DFT results

According to PBE+D3(BJ), ordered In₀.₂₅Ga₀.₇₅Te [P3m1, No. 156] has a formation energy of -0.3 eV/atom.

According to PBE+D3(BJ), ordered GaP₀.₂₅As₀.₅Sb₀.₂₅ [Amm2, No. 38] has a formation energy of -0.2 eV/atom.

At the GGA-PBE level, TaSiC₂ [P3m1, No. 156] (remark: doubtful: it includes the strain energy of another functional's geometry) shows a formation energy of 0.0 eV/atom.

At the WC level, TaWMo₂P₄ [P6̄m2, No. 187] shows a formation energy of -0.1 eV/atom.

At the DFT-LDA level, PdNiGaAg [Cm, No. 8] (remark: doubtful: it includes the strain energy of another functional's geometry) shows a formation energy of -0.1 eV/atom.

According to PBE+U, LiMnGaF₆ [P321, No. 150] has a formation energy of -3.0 eV/atom.

At the GGA-PBE level, La₂CuZrS₆ [Fm3̄m, No. 225] (remark: doubtful: it includes the strain energy of another functional's geometry) shows a formation energy of -1.3 eV/atom.

According to MACE-MPA-0 (machine-learned potential), Ti₃NiSi₄ [Pm, No. 6] has a formation energy of -0.6 eV/atom.

According to DFT-LDA, MgSnO2 [Pmm2] (Pmm2 order with 67% unlike pairs) has a formation energy of -2.0 eV/atom.

At the SevenNet-0 (machine-learned potential) level, Ge2Ga2O5 [P-3m1] (remark: doubtful: it includes the strain energy of another functional's geometry) shows a formation energy of -1.1 eV/atom.

According to DFT-LDA, cubic lead titanate (relaxed from Pmmm) has a formation energy of -2.6 eV/atom. As measured, PbTiO3 (macedonite, P4mm) has a formation enthalpy of -1198.7 kJ/mol (298.15 K).

At the r²SCAN+rVV10 level, CdSbTe₃ [C2/m, No. 12] (remark: doubtful: it includes the strain energy of another functional's geometry) shows a formation energy of -0.1 eV/atom.

According to AM05, YPb₃ [Pm3̄m, No. 221] has a formation energy of -0.3 eV/atom. Measurements on YPb3 (Pm-3m) find a formation enthalpy of -112.1 kJ/mol, or -0.2905 eV/atom (direct isoperibol calorimetry).

At the GGA-PBE level, NbZrCrN₃ [I4mm, No. 107] (remark: not the ground state) shows a formation energy of -1.0 eV/atom.

According to BLYP, ZrCo6Si6 [P6/mmm] has a formation energy of -0.3 eV/atom.

At the GGA-PBE level, Mn3Co2Ni [P4/mmm] shows a formation energy of 0.0 eV/atom.